Formula & Symmetry & System & Method & Remark & Result & measured \\
\hline
Ag6ZnIn & P4/mmm & neutral Zn vacancy, 32-atom cell & DFT (PBEsol) & - & density of electronic states g(E) within roughly 0.4 eV on either side of the Fermi level 0.305 states/eV per atom & - \\
tetragonal PbF$_4$ (lead(IV) fluoride) & I4/mmm, no. 139 & two-dimensional (2D) nanosheet, 3 ML & HSE06@PBE & - & computed band-gap energy 4.0 eV & - \\
2H-molybdenum(IV) telluride & P6$_3$/mmc, no. 194 & substitutional iron on the molybdenum site, (0001)-oriented, in-plane biaxial strain of -2%, 1 of 8 sites doped & SCAN & - & computed E$_{LUMO}$ − E$_{HOMO}$ 0.000 eV & - \\
B2 MnPd & Pm$\bar{3}$m, no. 221 & (1 1 0) slab, 17.4-Å-thick slab & DFT-LDA & not the ground state & net spin moment 2.2 μB/atom & - \\
trigonal ordered Ga$_{0.5}$Al$_{0.5}$P & P3m1, no. 156 & substitutional silicon on the phosphorus site (next to 3 Al and 1 Ga), 1/18 substitution & r2SCAN+D3(BJ) & doubtful: it includes the strain energy of another functional's geometry & substitutional energy 2.8 eV & - \\
orthorhombic VWN$_2$ & Imm2, no. 44 & (1 0 0) slab, 9.8-Å-thick slab & DFT (PBEsol) & - & electron work function 4.5 eV & - \\
monoclinic ordered RuGe$_{0.5}$Si$_{0.5}$ & P2$_1$, no. 4 & (0 0 1) slab, 9.5-Å-thick slab & optB86b-vdW & doubtful: it includes the strain energy of another functional's geometry & surface energy 2.4 J m-2 & - \\
La2C2IBr & Cm & sheet, 1 layer & MACE-MPA-0 (machine-learned potential) & doubtful: it includes the strain energy of another functional's geometry & heat of formation -1.2 eV atom⁻¹ & - \\
hexagonal MoSiC$_2$ & P6$_3$mc, no. 186 & - & DFT (PBE) & - & heat of formation 0.3 eV atom⁻¹ & - \\
Hf2ZrSi3N8 & P1 & - & DFT (PBEsol) & - & orientationally averaged effective hole mass (harmonic average) 1.530 mₑ; alloy formation enthalpy from the R3 parent compounds Zr$_3$Si$_3$N$_8$ and Hf$_3$Si$_3$N$_8$ 0.368 meV atom⁻¹ & - \\
trigonal InGaAlAs$_3$ & P3m1, no. 156 & neutral arsenic on the indium site, 24-atom host supercell & DFT (PBEsol) & - & mean outward displacement of first-shell atoms from the defect site 0.006 Å; maximum host-atom displacement Δr$_{max}$ 0.077 Å & - \\
L12 Zr$_3$Al & - & - & r2SCAN meta-GGA & doubtful: it includes the strain energy of another functional's geometry & heat of formation -0.3 eV atom⁻¹ & - \\
monoclinic Li$_2$Ga$_2$S$_3$O & Pc, no. 7 & - & DFT (PBEsol) & - & computed band-gap energy 2.9 eV & - \\
trigonal In$_4$GaAlN$_6$ & P3m1, no. 156 & - & DFT-LDA & - & unit-cell parameter a 3.365 Å; unit-cell parameter c 16.54 Å & - \\
gray antimony (Sb) & - & (11$\bar{2}$0) slab, 19.5-Å-thick slab & WC & doubtful: it includes the strain energy of another functional's geometry & surface energy 0.5 J m-2 & - \\
trigonal YAl$_3$N$_4$ & P3m1, no. 156 & substitutional sulfur on the nitrogen site (site 2 of 4), 1/16 substitution & DFT (PBE) & - & unit-cell parameter a 3.322 Å; unit-cell parameter c 10.78 Å; mean dopant-site bond length (CN = 4) 2.288 Å; relative change in volume per atom 4.164 % & - \\
orthorhombic CoNiGeSi & Pmc2$_1$, no. 26 & (0 1 0) slab, 5.8-Å-thick slab & DFT (PBEsol) & - & surface energy 2.3 J m-2 & - \\
HfSnMoS$_6$ & - & two-dimensional (2D) nanosheet & DFT (PBE) & - & electron affinity (EA) 5.5 eV & - \\
orthorhombic PtPdGe$_2$ & Pmc2$_1$, no. 26 & - & PET-OMat-S (machine-learned potential) & - & G$_{Hill}$ 46.40 GPa; Hill Young's modulus E$_H$ 124.6 GPa & - \\
PdSeS & Pca21 & neutral Pd interstitial, 24-atom cell & DFT (PBEsol) & - & maximum host-atom displacement Δr$_{max}$ 0.599 Å & - \\
rhombohedral B$_2$CTe & R3m, no. 160 & two-dimensional (2D) nanosheet, 4 ML & rVV10 & doubtful & electron work function 4.3 eV & - \\
fluorite-type nickel disilicide & - & substitutional cobalt on the nickel site, 1/16 substitution & AM05 & doubtful: it includes the strain energy of another functional's geometry & substitutional energy -0.7 eV & - \\
Cs4NBr & P-43m & - & DFT (PBEsol) & - & V/N 66 Å³/atom & - \\
InN (indium(III) nitride) & - & (10$\bar{1}$0) slab, 12.3-Å-thick slab & DFT (PBE) & - & electron affinity (EA) 5.0 eV & InN (P63mc): electron affinity = 5.8 eV (approximate) \\